Calculated properties

Task: estimate the DFT-PBE result for monoclinic SnSi₃CGe₃ [Cm, no. 8] (ε = +1.5% along [010], all other strain components zero).
Answer: E_strained − E_unstrained 1.963 meV atom⁻¹ and uniaxial tensile stress (negative in compression) 2.152 GPa

Q: What does optB88-vdW give for fluorite-type NiSi₂?
A: The N(E) within ~0.2 eV of E_F is 0.301 states/eV per atom and the mean magnitude of the group velocity on the Fermi surface is 7.178 10⁵ m/s.

Q: What does DFT-PBE give for tetragonal NbBi [I4₁md, no. 109] (biaxially strained by -0.8% in the (001) plane)?
A: The lowest Γ-point phonon frequency excluding acoustic modes (imaginary reported as negative) is 83.17 cm-1.

Q: What does rigid-ion Morse (force field) give for monoclinic MgZnO₂ [Cm, no. 8]?
A: The atomic volume is 11.8 Å³/atom.

Task: estimate the DFT-r2SCAN result for Sr2PdAu3Ge4 [Ibam] (Ibam order with 50% unlike pairs).
Answer: atomic volume 21.0 Å³/atom

Q: What does SevenNet-l3i5 (machine-learned potential) give for cubic Cs₃ErBr₆ [Fm3̄m, no. 225]?
A: The atomic volume is 47.6 Å³/atom.

Q: What does DFT-r2SCAN give for tetragonal WMoO₅ [I4mm, no. 107]?
A: The calculated bandgap energy is 0.00 eV.

Task: estimate the DFT-r2SCAN result for orthorhombic PtPd₅Si₃ [Amm2, no. 38].
Answer: N(E) within ~0.2 eV of E_F 0.199 states/eV per atom

Q: What does PET-OMat-S (machine-learned potential) give for cubic AlB₃P₄ [P4̄3m, no. 215]?
A: The lowest Γ-point phonon frequency excluding acoustic modes (imaginary reported as negative) is 213.9 cm-1.

Q: What does DFT-PBEsol give for a sheet of HfS₂?
A: The electron affinity is 5.18 eV.

Task: estimate the r²SCANh result for orthorhombic TiMoN₂F₄ [Amm2, no. 38].
Answer: calculated smallest direct gap 2.575 eV

Task: estimate the PET-OMAD-S (machine-learned potential) result for a sheet of AgP₂BiS₆.
Answer: lowest Γ-point phonon frequency excluding acoustic modes (imaginary reported as negative) 13.27 cm-1

Task: estimate the PET-MAD-S 1.6 (machine-learned potential) result for trigonal HfSi₂C₃ [P3m1, no. 156] (remark: without LO-TO splitting).
Answer: maximum zone-center phonon frequency (no LO-TO splitting) 897 cm-1

Task: estimate the revPBE result for a sheet of FeInO₂Cl₂ (remark: doubtful).
Answer: IP 6.55 eV

Q: What does DFT-PBE give for HfSi [P63/mmc] (at 3 GPa)?
A: The volume strain ε_V is -2.583 %.

Task: estimate the DFT-PBE result for NbIrAl2 [I-4m2].
Answer: atomic volume 15.5 Å³/atom